At the DFT-PBEsol level, Fe5PtPd3Ni [P4mm, #99] (-0.5% (100) biaxial strain) shows a theoretical energy band gap of 0.0 eV.

At the vdW-DF2 level, Zr6ZnSb2 [P-62m, #189] (pressurized to 3 GPa) shows a theoretical energy band gap of 0.0 eV.